Calculated properties

* amorphous In-Ga-Zn oxide (In:Ga:Zn = 1:3:2), Ga atom (bonded to 5 O; to 4 O without the defect; 2.48 Å from the defect) at interstitial H (charge -1; as a hydroxyl; nearest metals Ga at 2.4 Å, Ga at 2.5 Å, Zn at 2.6 Å, Zn at 2.7 Å and In at 2.8 Å): HSE06 on r2SCAN geometries (remark: such values missed their lab check; a learned potential made the glass; metals trap two of the electrons, and in HSE06 such forms are almost never as stable as charge +1) quadrupole coupling C_Q of ⁷¹Ga 21.1 MHz
* InGaZnO₄ in a low-density amorphous state at 5.53 g/cm³, In atom (with a share of the trapped electrons; neighbours O at 2.08, 2.18 and 2.18 Å; nearest metal In at 2.87 Å; 2.18 Å from the defect) at an O vacancy (charge 0; the missing O was bonded to 3 In and 1 Ga; nearest metals In at 2.2 Å, Ga at 2.2 Å, In at 2.4 Å, In at 2.8 Å and In at 3.0 Å): LAK ΔSCF on r2SCAN geometries (remark: not checked against measurements; a learned potential made the glass) core-level In 3d binding-energy shift (relative to its element's mean in the defect-free film) 0.59 eV
* WF₄(SH) + F channel of gas-phase WF₅(SH) dissociation: r2SCAN-D4//ωB97X-D3(BJ) (remark: not checked against measurements) bond dissociation energy at 0 K 4.51 eV
* α-cristobalite SiO₂(101) with a surface NH₂ density of 4.9 nm⁻², reaction N-H* + SiCl4 → N-SiCl3* + HCl (first ligand exchange), cell area 1.63 nm²: r2SCAN+rVV10 (remark: the surface is metastable, as it has a lower form) length of the new Si-N bond in the product 1.67 Å
* rutile (TiO₂): G0W0@PBEsol on r2SCAN+rVV10 geometries (remark: not checked against measurements) theoretical band gap 3.56 eV [measured: band gap 3.03 eV (rutile)]
* dissociation of adsorbed CH₃CCHC(CH₃)O into adsorbed CH₃CCHCCH₃ and O on the Al/Ir-terminated IrAl(110) surface: rev-vdW-DF2 (remark: not checked against measurements) reaction energy (each species adsorbed separately) -0.52 eV
* amorphous oxide with a metal composition of In:Ga:Zn = 3:1:1, In atom (bonded to 5 O; 2.57 Å from the defect) at an O vacancy holding one H (charge -1; as H on metal; the missing O was bonded to 3 In and 1 Ga; nearest metals Ga at 1.7 Å, In at 2.4 Å, In at 2.6 Å, In at 2.9 Å and In at 3.4 Å): LAK on r2SCAN geometries (remark: such values missed their lab check, which had only other elements; a learned potential made the glass; it may ionize in a larger cell; metals trap two of the electrons, and in HSE06 such forms are almost never as stable as charge +1; includes a lasting rearrangement of the glass) quadrupole coupling C_Q of ¹¹⁵In 233 MHz
* an isolated pair of neutral Kr and Te atoms, lowest electronic state found, head-on collision, by centre-of-mass energy: scalar-relativistic CCSD(T) (remark: not checked against measurements) distance of closest approach (at 1 eV) 2.682 Å, distance of closest approach (at 3 eV) 2.185 Å, distance of closest approach (at 10 eV) 1.845 Å, distance of closest approach (at 30 eV) 1.552 Å, distance of closest approach (at 100 eV) 1.225 Å, distance of closest approach (at 300 eV) 0.944 Å
* the reaction CH3NC(CH3)(O)NCH3* → Me-amd* + O* on Ru(0001), Me-amd: N,N'-dimethylacetamidinate: optB88-vdW//rev-vdW-DF2 (remark: the same calculation in rev-vdW-DF2 missed its lab check) activation barrier from the adsorbed reactant 0.38 eV
* CH₃-covered W(110), supercell area of 1.14 nm²: r2SCAN+rVV10//rev-vdW-DF2 mean adsorption energy per adsorbate (negative if bound) (0.9 per nm²) -2.76 eV, mean adsorption energy per adsorbate (negative if bound) (3.5 per nm²) -2.75 eV, mean adsorption energy per adsorbate (negative if bound) (5.3 per nm²) -2.64 eV, mean adsorption energy per adsorbate (negative if bound) (7.0 per nm²) -2.42 eV, mean adsorption energy per adsorbate (negative if bound) (8.8 per nm²) -2.24 eV, mean adsorption energy per adsorbate (negative if bound) (10.5 per nm²) -2.00 eV
* Si–N bond-breaking reaction of Si(NH₂)₃-N(SiH₃)₂ (a cluster representing silicon nitride) with HF and H₃PO₄ in water, 3 extra explicit H2O, [preassociated etchant] = 1 M, associative mechanism: LC-ωPBE-D3(BJ)/SMD//B3LYP-D4 (remark: this method missed its lab check; in ωB97M-V/SMD it lies below a neighboring minimum, so is no barrier from that side) Gibbs energy of the second transition state relative to the separated reactants (H transfer, 25 °C) -57.5 kJ/mol
* gas-phase dissociative electron attachment e⁻ + SnMeBr2 → SnBr2⁻ + CH3: r2SCAN-D4//ωB97X-D3(BJ) (remark: not checked against measurements) thermochemical threshold energy at 0 K -0.82 eV
* unsupported ultrathin film of rutile-phase SnO₂ (P42/mnm) consisting of 6 cation planes parallel to (100), double-sided adsorption, 1 NH₃ per side per (2×1) cell of 30 Å²: one-shot HSE06 on r2SCAN+rVV10 orbitals and geometries (remark: not checked against measurements; sensitive to the arrangement of H; a one-shot gap may be too wide; the k-mesh can miss a band edge) electron affinity (from the bulk band edge, mean of both faces) 4.29 eV
* Si in place of Hf paired with a vacancy of O at the 180° domain wall on (010) in polar orthorhombic (Pca21) HfO2, with the tetragonal pattern reversed and the polar layers in register, which is locally Pbca, charge 0, defect at (0, 0, 0) and (0.25, -0.25, -0.25) of the non-polar parent's cell, 3-fold O site, one defect per 53 Å² of wall: PBEsol on r2SCAN+rVV10 geometries (remark: not checked against measurements; the defect partly reverses its neighbours) binding energy to the wall (positive if they attract) -0.020 eV, size of its energy difference between the two domains 0.137 eV
* SiI₃OCH(CH₃)₂_ad → SiI₂OCH(CH₃)₂_ad + I_ad on TiSi₂(021) (C49 phase, Si termination, axes b > c > a): harmonic transition-state theory on optB88-vdW//rev-vdW-DF2 (remark: the same calculation in rev-vdW-DF2 missed its lab check on barriers) log10 of the forward rate constant in s⁻¹ (200 °C) 12.3, log10 of the forward rate constant in s⁻¹ (300 °C) 12.3, log10 of the forward rate constant in s⁻¹ (400 °C) 12.4, log10 of the backward rate constant in s⁻¹ (300 °C, per site at unit coverages) 0.3, log10 of the reaction probability per collision from the gas (300 °C) 0.0
* single Al-for-Si substitution 1.9 Å under the mixed Co–Si termination of CoSi₂(110): RPBE on rescaled rev-vdW-DF2 geometries (remark: the same calculation in rev-vdW-DF2 missed its lab check on pure metals) substitution energy (Al taken from solid Al, Si returned to solid Si) 0.07 eV, segregation energy (from the like site 3.8 Å deep, negative if this site is favored) 0.02 eV
* clean, distorted cubic TaN(100) surface, surface N atom (bonded to H and Ta; 1.7 Å above the adsorbate-free surface's top heavy atom) beside reacted H2O (split into OH (on Ta) and H (on N)), coverage 0.65 × 10¹⁴ cm⁻²: RPBE ΔSCF on r2SCAN+rVV10 geometries (remark: its lab check passed, but had no case like this; the thin slab distorts; the surface is metastable, as it has a lower form; the slab is probably too thin, so it may be 0.4 eV off; other products may be lower) core-level N 1s binding energy (from the Fermi level, calibrated to one measured line) 396.88 eV, core-level N 1s binding-energy shift (relative to the substrate's own line) -1.57 eV
* isolated neutral Al–Ni atom pair, lowest-energy state found, with respect to the isolated atoms: scalar-relativistic ωB97M-V (remark: not checked against measurements) interaction energy (0.2 Å apart) 6966.3 eV, interaction energy (0.25 Å apart) 4442.3 eV, interaction energy (0.3 Å apart) 2902.4 eV, interaction energy (0.35 Å apart) 1957.5 eV, interaction energy (0.4 Å apart) 1366.5 eV, interaction energy (0.45 Å apart) 979.9 eV
* amorphous In-Zn-O with In:Zn = 1:5, O atom (bonded to 1 In and 3 Zn; 3.01 Å from the defect) at an O vacancy holding one H (charge +1; as H on metal; the missing O was bonded to 4 Zn; nearest metals Zn at 1.8 Å, Zn at 1.8 Å, Zn at 2.4 Å, Zn at 2.9 Å and Zn at 3.1 Å): LAK on r2SCAN geometries (remark: such values missed their lab check; a learned potential made the glass) quadrupole coupling C_Q of ¹⁷O -2.77 MHz
* amorphous Al₂O₃ with 7.2×10¹⁴ OH/cm², reaction [C4H10N]* + MoO2Cl2 → Cl* + [C4H10N]MoO2Cl at a full inhibitor layer of butylamine (bound by BuNH2 + OH* → C4H10N* + H2O; 3.6 per nm²), surface cell area 1.11 nm²: rev-vdW-DF2//r2SCAN+rVV10 (remark: not checked against measurements; from a constrained structure, not a true saddle; one patch of a glass that a learned potential made; the slab has a lower form) transition-state energy (relative to the separated reactants) 0.74 eV, activation barrier (from the adsorbed state) 1.50 eV
* copper adatom on a free-standing trigonal-prismatic (2H) MoS₂ monolayer: DFT-HSE06 (remark: such sites, shapes and spins missed their lab check) height of the Cu atom above the sheet's outer atomic plane (charge 0) 1.30 Å, Bader charge of the Cu atom (charge 0) 0.48 e, net spin moment (charge -1) 0.0 μB, distance from the Cu atom to its nearest neighbour, S (charge -1) 2.29 Å, height of the Cu atom above the sheet's outer atomic plane (charge -1) 1.38 Å
* HfO₂ in non-crystalline form, one Ar atom, most stable site in a single supercell, center 1.68 Å from the nearest unperturbed host atom, shortest guest–host distance d(Ar–O) = 2.62 Å, static: r2SCAN+rVV10 (remark: a learned potential made the glass; bonds of the glass change) Bader charge of Ar -0.03 e, largest displacement of an atom of the glass 1.30 Å, strain energy of the glass 0.80 eV, strain energy that stays once the gas is removed 0.56 eV
* gas-phase dissociative electron attachment e⁻ + Mo(cod)(CO) → Mo(cod)⁻ + CO, cod: 1,5-cyclooctadiene: PBE0-D3(BJ)//ωB97X-D3(BJ) (remark: not checked against measurements; a ground state's spin is unsure) thermochemical threshold energy at 0 K 1.11 eV
* Al(N(CH3)2)I2 adsorbed on Al-terminated γ-TiAl(110): optB88-vdW//rev-vdW-DF2 (remark: the same calculation in rev-vdW-DF2 missed its lab check; some starts fell apart, so it may be short-lived) adsorption energy (negative if bound) -2.62 eV, formation energy (against Al(s), CH4(g), NH3(g), HI(g) and H2(g)) -3.22 eV